Relaxed structures from a DFT study of an As vacancy near the interface of Al2O3 on In0.5Ga0.5As(110)

They can include metastable forms and reference structures, such as a clean host or a free molecule. Learned potentials proposed many of the starting structures, and made any amorphous part.

A periodic cell (Al120As107Ga60H8In48O180, charge +2, net moment 1 μB), relaxed in HSE06:
523
Lattice="11.849 12.4576 0 -11.849 12.4576 0 0.4713 -0.3127 30.4117" pbc="T T T"
As 1.67 16.591 0.15
As 1.632 4.14 0.249
As -4.474 8.249 0.188
As 1.652 8.229 0.197
As 7.358 8.255 0.186
As 1.646 20.68 0.192
As -10.197 12.437 0.312
As 1.653 12.442 0.309
As -4.038 16.589 0.431
As 7.829 16.588 0.426
Ga 3.1 6.184 0.521
Ga 3.121 18.644 0.49
Ga -2.769 14.357 0.636
Ga 9.094 14.363 0.635
Ga -2.932 6.438 0.654
Ga -2.895 10.019 0.719
Ga 8.951 10.018 0.719
Ga -2.947 18.905 0.654
Ga -9.101 10.29 0.82
Ga 2.752 10.303 0.822
As -4.091 12.275 0.834
As 7.774 12.279 0.836
Ga -9.091 14.555 0.904
Ga 2.785 14.559 0.865
H -3.261 12.291 2.104
H 8.602 12.29 2.109
In 0.285 8.226 2.425
In 0.247 16.588 2.351
In 0.293 20.666 2.433
In 0.234 4.128 2.464
In -5.759 8.205 2.473
In 6.073 8.214 2.472
In -11.667 12.349 2.479
In 0.191 12.366 2.486
In -5.718 16.619 2.499
In 6.147 16.622 2.495
As -1.338 2.023 2.635
As -1.388 6.203 2.57
As 4.458 6.163 2.608
As -7.412 10.252 2.605
As -1.378 10.251 2.634
As 4.439 10.267 2.608
As -1.341 14.493 2.618
As 4.492 14.577 2.624
As 4.47 18.621 2.585
As -1.395 18.65 2.551
As -1.377 22.69 2.633
In -5.991 12.395 2.691
In 5.877 12.405 2.694
As -7.376 14.575 2.656
Ga -2.788 6.179 4.628
As -4.187 8.239 4.595
As 1.758 8.238 4.606
As 7.665 8.241 4.574
Ga -2.826 10.311 4.648
Ga 9.027 10.316 4.649
As -10.103 12.377 4.611
As 1.75 12.405 4.615
Ga -2.817 14.476 4.639
Ga 9.03 14.479 4.639
As -4.172 16.561 4.617
As 1.714 16.573 4.572
As 7.69 16.562 4.624
Ga -2.784 18.637 4.629
As 1.761 20.666 4.612
As 1.714 4.116 4.728
Ga 3.121 6.174 4.66
Ga -8.749 10.284 4.681
Ga 3.1 10.324 4.682
As -4.222 12.402 4.653
As 7.633 12.402 4.673
Ga -8.789 14.484 4.702
Ga 3.094 14.515 4.687
Ga 3.154 18.6 4.655
In 0.128 8.271 6.632
As -1.461 1.988 6.748
As 4.513 6.164 6.707
In -5.768 8.225 6.683
In 6.117 8.275 6.678
As -7.355 10.311 6.716
As -1.455 10.348 6.705
As 4.496 10.332 6.716
In -11.707 12.384 6.658
In 0.156 12.415 6.684
As -7.362 14.491 6.747
As -1.45 14.476 6.708
In -5.714 16.552 6.741
In 0.148 16.552 6.667
In 6.089 16.552 6.708
As -1.447 18.626 6.711
As 4.487 18.614 6.728
In 0.144 20.695 6.66
As -1.453 22.775 6.707
In 0.072 4.098 6.791
As -1.46 6.201 6.75
In -5.748 12.376 6.766
In 6.071 12.424 6.767
As 4.471 14.493 6.752
Ga -2.847 6.185 8.805
Ga 3.37 6.659 8.768
As 7.683 8.248 8.776
As -4.192 8.258 8.776
As 1.678 8.374 8.757
Ga -8.727 10.226 8.763
Ga -2.811 10.322 8.775
Ga 9.038 10.336 8.777
Ga 3.123 10.416 8.764
As -10.162 12.279 8.785
As -4.172 12.407 8.84
As 1.723 12.446 8.782
As 7.651 12.397 8.841
Ga -8.482 14.007 8.84
Ga -2.777 14.46 8.804
Ga 3.1 14.509 8.824
Ga 9.006 14.461 8.806
As -4.129 16.549 8.799
As 7.666 16.548 8.804
As 1.71 16.555 8.777
Ga -2.781 18.644 8.802
Ga 3.099 18.605 8.771
As 1.713 20.664 8.758
In 0.062 4.085 10.827
As 4.491 6.159 10.836
As -7.349 10.314 10.798
As -1.468 10.347 10.841
As 4.5 10.336 10.799
In -5.735 16.546 10.844
As 4.477 18.618 10.816
As -1.468 22.775 10.842
In 0.142 -0.078 10.913
As -1.469 1.989 10.866
As -1.455 6.203 10.86
In -5.779 8.223 10.859
In 0.14 8.285 10.895
In 6.098 8.268 10.859
In -5.765 12.389 10.92
In 0.154 12.414 10.883
In 6.055 12.437 10.921
As -7.376 14.49 10.934
As -1.452 14.484 10.894
As 4.451 14.49 10.91
In 0.158 16.546 10.893
In 6.066 16.546 10.886
As -1.44 18.625 10.89
In 0.151 20.707 10.864
As 1.773 4.092 12.838
Ga 3.096 6.198 12.881
As 1.768 8.281 12.919
Ga -8.667 10.304 12.873
Ga -2.917 10.347 12.854
Ga 3.181 10.344 12.872
Ga 8.932 10.353 12.854
As 1.765 12.38 12.945
Ga 3.131 18.623 12.877
As 1.773 20.709 12.907
Ga -2.835 6.163 12.97
As -4.217 8.225 12.951
As 7.629 8.228 12.965
As -10.086 12.351 12.955
As -4.245 12.444 13.027
As 7.607 12.448 13.013
Ga -8.753 14.436 13.037
Ga -2.848 14.486 12.961
Ga 3.129 14.466 13.027
Ga 8.998 14.493 12.981
As -4.235 16.565 12.986
As 1.774 16.551 12.958
As 7.624 16.566 12.993
Ga -2.834 18.624 12.952
In 0.097 8.333 14.949
As -1.573 10.3 14.866
As -7.246 10.386 14.875
As 4.605 10.402 14.872
In 11.854 12.334 14.905
In 0.011 12.352 14.89
In 0.105 20.771 14.932
As -1.571 22.739 14.863
As -1.373 2.049 14.966
In 0.202 4.104 14.982
As -1.399 6.175 14.993
As 4.389 6.164 14.967
In -5.825 8.207 15.049
In 6.011 8.219 15.048
As -1.387 14.512 14.967
In 0.2 16.561 15.043
As -1.413 18.627 14.993
As 4.399 18.621 14.984
As -7.388 14.468 15.143
In -5.835 16.548 15.093
In 6.02 16.546 15.108
As 4.47 14.465 15.157
In -5.613 12.455 15.315
In 6.25 12.468 15.314
Ga 2.619 6.452 16.69
Ga -8.816 10.291 16.731
Ga 3.04 10.316 16.731
Ga 2.619 18.903 16.697
Ga -2.923 10.276 16.938
Ga 8.928 10.272 16.934
As -10.2 12.367 16.911
As 1.639 12.374 16.915
Ga -2.827 6.039 17.017
Ga -9.041 14.5 17.022
Ga 2.813 14.499 17.031
As -3.945 16.32 16.953
As 7.917 16.313 16.963
Ga -2.834 18.501 17.013
As 1.398 8.493 17.135
As 1.382 20.938 17.133
As -4.267 8.082 17.174
As 7.572 8.083 17.173
As 1.489 4.259 17.278
Ga -2.285 14.261 17.279
Ga 9.583 14.261 17.29
As 1.49 16.713 17.324
As -4.038 12.457 17.44
As 7.828 12.457 17.435
H -7.863 10.397 17.992
H 3.999 10.423 17.988
H -4.759 16.457 18.219
H 7.118 16.453 18.24
O 3.584 6.628 18.331
O -1.525 9.983 18.296
O 3.583 19.09 18.337
O -1.524 22.441 18.295
O -1.045 2.814 18.448
O -1.07 15.265 18.448
O -1.895 17.996 18.848
O -1.89 5.543 18.851
O -8.459 13.915 18.892
O 3.39 13.911 18.902
O -1.388 12.927 19.044
O 10.472 12.934 19.035
Al -0.53 4.43 19.091
O -6.867 16.515 19.146
O 4.977 16.516 19.148
Al -0.539 16.877 19.086
Al -0.876 11.334 19.221
Al 10.973 11.337 19.219
Al -9.755 12.592 19.287
Al 2.092 12.593 19.291
Al 3.799 5.281 19.413
Al 3.793 17.74 19.416
Al 3.853 7.844 19.576
Al -4.819 8.442 19.627
Al 7.03 8.442 19.623
O -6.692 9.023 19.585
O 5.154 9.022 19.581
Al 3.854 20.303 19.581
Al -2.121 9.099 19.732
O -3.81 9.87 19.692
O 8.039 9.869 19.69
O 0.786 11.171 19.725
Al -2.12 21.557 19.731
O 0.787 23.633 19.723
O -3.1 7.656 19.872
O -3.098 20.113 19.868
Al -0.689 1.813 19.958
Al -0.697 14.266 19.958
Al -7.834 15.137 19.995
Al 4.012 15.138 20.002
O -5.591 11.561 20.076
O 6.257 11.563 20.072
O 2.768 4.084 20.221
O -8.658 11.27 20.243
O 3.189 11.266 20.243
O 2.771 16.542 20.235
O 1.1 1.356 20.269
Al -2.863 6.023 20.253
O 2.282 8.356 20.34
Al -7.001 10.608 20.341
Al 4.847 10.608 20.336
O 1.094 13.812 20.271
Al -2.861 18.481 20.254
O 2.284 20.82 20.342
O 0.7 5.693 20.403
O -5.921 14.749 20.424
O 5.925 14.751 20.427
Al -5.617 16.465 20.413
Al 6.229 16.467 20.412
O 0.704 18.158 20.417
O -4.512 5.376 20.537
O 4.518 6.501 20.523
Al 1.875 10.098 20.533
O -4.51 17.833 20.537
O 4.516 18.959 20.528
Al 1.875 22.56 20.533
O -0.927 3.598 20.729
O -0.577 8.529 20.67
O -0.926 16.055 20.729
O -0.576 20.99 20.671
O -1.787 10.727 20.771
O 10.062 10.732 20.769
Al -3.766 11.189 20.779
Al 8.081 11.19 20.775
Al -5.545 13.125 20.774
Al 6.302 13.126 20.773
Al 0.774 7.385 20.896
Al 0.778 19.848 20.903
O -3.816 12.972 21.121
O 8.033 12.973 21.116
O -5.161 7.942 21.397
O 6.688 7.943 21.393
Al 1.652 4.611 21.488
Al 1.651 17.072 21.495
Al 5.928 6.318 21.609
Al 5.926 18.775 21.613
O -1.192 13.648 21.692
O 10.658 13.645 21.686
O -8.313 14.601 21.674
O 3.533 14.597 21.68
Al 1.847 1.782 21.795
Al 1.841 14.241 21.798
O -2.033 5.924 21.867
O -6.415 16.959 21.921
O 5.433 16.96 21.923
O -2.031 18.382 21.869
Al -0.677 9.937 21.98
Al -0.679 22.396 21.979
O -6.884 10.18 22.111
O 4.966 10.179 22.107
O -6.628 12.862 22.083
O 5.222 12.861 22.083
Al -1.652 4.191 22.238
O 1.179 9.952 22.151
Al -2.847 13.858 22.238
Al 9.003 13.857 22.234
Al -1.647 16.648 22.24
O 1.179 22.414 22.151
O -4.105 10.476 22.406
O 7.743 10.477 22.403
O 1.128 3.199 22.514
O 1.125 15.658 22.52
Al -5.408 9.248 22.556
Al 6.442 9.249 22.552
O -3.115 15.591 22.612
O 8.733 15.589 22.609
O 2.612 5.434 22.713
O 0.558 7.065 22.704
O 2.61 17.893 22.722
O 0.56 19.533 22.712
Al -1.229 7.142 23
O -10.446 12.959 22.962
O 1.401 12.959 22.966
Al -7.042 14.422 22.999
Al 4.805 14.421 23.001
Al -1.228 19.602 23.003
Al -0.395 12.873 23.061
Al 11.456 12.872 23.055
O 5.182 6.588 23.174
O -1.43 8.87 23.189
Al -7.105 11.599 23.245
Al 4.744 11.597 23.243
O 5.182 19.045 23.179
O -1.434 21.33 23.188
Al 4.309 5.024 23.339
O -0.818 11.233 23.298
O 11.03 11.234 23.297
Al 4.307 17.482 23.341
O -0.727 4.381 23.712
Al 1.951 9.659 23.717
O -2.918 12.886 23.717
O 8.93 12.886 23.714
O -0.728 16.837 23.72
Al 1.95 22.118 23.717
O 2.874 8.175 23.828
O 2.876 20.636 23.833
Al 1.952 6.612 23.911
O -5.414 14.416 23.891
O 6.434 14.414 23.892
Al 1.952 19.074 23.917
Al -3.906 11.381 23.96
Al 7.942 11.381 23.958
O -7.587 15.868 24.043
O 4.263 15.868 24.047
O -8.661 10.896 24.134
O 3.193 10.889 24.133
Al -4.266 15.748 24.116
Al 7.583 15.744 24.114
O -5.728 8.725 24.185
O 6.122 8.724 24.181
O -5.606 11.682 24.194
O 6.241 11.679 24.194
O -7.775 13.19 24.165
O 4.075 13.185 24.165
Al 0.453 2.988 24.287
Al 0.454 15.447 24.297
O -0.68 1.554 24.361
Al 4.511 7.644 24.4
O -0.681 14.012 24.369
Al 4.511 20.102 24.405
Al -9.517 13.02 24.487
Al 2.332 13.024 24.489
O -1.739 6.699 24.618
Al -1.141 10.034 24.602
O -1.737 19.159 24.62
Al -1.142 22.493 24.601
O -4.935 17.197 24.663
O 6.922 17.198 24.659
O 3.583 6.02 24.906
O 0.686 9.682 24.914
O 3.581 18.481 24.91
O 0.684 22.141 24.914
O 2.047 2.236 24.962
O -2.989 10.272 24.96
O 8.859 10.273 24.958
O 2.049 14.695 24.964
Al -2.353 13.733 25.228
Al 9.498 13.731 25.224
Al -0.629 5.331 25.253
Al -5.857 13.121 25.272
Al 5.988 13.119 25.272
Al -0.627 17.789 25.259
O 0.894 6.388 25.385
O -3.043 15.367 25.354
O 8.809 15.364 25.35
O 0.893 18.85 25.389
Al -8.164 15.237 25.574
Al 3.684 15.243 25.58
O 0.221 3.833 25.843
Al -5.308 8.493 25.901
Al 6.54 8.495 25.897
O 0.228 16.294 25.855
Al -8.539 11.027 25.973
Al 3.311 11.025 25.969
O -9.807 12.258 26.04
O 2.044 12.256 26.04
O -4.143 12.917 25.957
O 7.706 12.916 25.956
O -4.334 6.999 26.073
O -7.04 8.164 26.125
O 4.807 8.165 26.119
O -4.337 19.458 26.071
Al -2.586 7.021 26.152
Al -2.589 19.479 26.15
O -6.932 11.46 26.308
O 4.916 11.463 26.31
O -6.846 14.253 26.341
O 5.003 14.255 26.341
Al -5.013 17.758 26.291
Al 6.839 17.756 26.287
O -1.084 10.307 26.38
O -1.085 22.768 26.379
Al 3.771 5.608 26.636
Al 3.771 18.067 26.64
O 2.985 3.982 26.731
O 2.983 16.443 26.737
O -1.653 5.644 26.757
O 2.511 9.708 26.82
Al 0.647 9.939 26.768
Al -2.876 10.088 26.783
Al 8.971 10.09 26.781
O -1.664 18.098 26.756
O 2.51 22.167 26.822
Al 0.646 22.4 26.768
O -4.723 9.805 26.919
O 7.124 9.807 26.916
O -1.776 13.864 26.878
O 10.082 13.863 26.873
O 5.359 5.433 27.079
Al 1.173 6.805 27.132
O 5.361 17.885 27.073
Al 1.172 19.268 27.135
Al 1.311 3.659 27.217
Al -2.882 15.496 27.155
Al 8.971 15.493 27.151
Al 1.312 16.122 27.243
O -2.408 8.359 27.28
O -2.41 20.818 27.277
O 2.888 6.958 27.429
O 2.887 19.418 27.433
Al 3.726 8.561 27.506
O -4.137 16.749 27.487
O 7.717 16.748 27.484
Al 3.726 21.02 27.51
O 0.297 8.264 27.582
O 0.295 20.727 27.582
Al -6.103 10.722 27.684
Al 5.745 10.722 27.683
Al -3.941 12.787 27.719
Al 7.906 12.786 27.717
O 0.941 1.981 27.822
Al -10.098 12.778 27.812
Al 1.75 12.778 27.811
O 0.933 14.432 27.818
O 0.744 5.25 27.942
O 0.733 17.721 27.945
O -2.786 11.457 27.974
O 0.494 11.456 27.959
O 9.062 11.459 27.975
O 0.493 23.917 27.959
Al -6.899 13.653 28.083
Al 4.951 13.655 28.082
Al -0.769 1.85 28.231
Al -0.774 14.308 28.234
O -1.457 3.497 28.306
Al -0.992 5.195 28.337
O -5.575 12.32 28.295
O 6.273 12.32 28.296
O -8.468 12.999 28.25
O 3.38 13.009 28.252
O -3.818 14.433 28.275
O 8.037 14.431 28.272
O -1.461 15.956 28.312
Al -1.002 17.657 28.337
O -7.12 9.572 28.478
O 4.729 9.569 28.475
Al -1.191 8.241 28.61
Al -1.194 20.701 28.607
Al -1.135 11.473 28.767
Al 10.713 11.474 28.768
Al -4.912 15.758 28.853
Al 6.946 15.757 28.851
O -6.428 15.006 29.034
O 5.429 15.005 29.035
O -1.334 6.59 29.345
O -1.348 19.052 29.343
O -1.272 9.803 29.479
O -1.16 13.159 29.495
O 10.695 13.162 29.495
O -1.276 22.261 29.479
H 4.652 5.848 29.79
H 4.674 18.343 29.759
